compound  symmetry  method  result
Nb2CN  No. 44  GGA-PBEsol  density of states within about 0.4 eV of the Fermi level 0.484 states/eV per atom
CaLa intermetallic  No. 221  r2SCAN meta-GGA  volume 40.2 Å³ per atom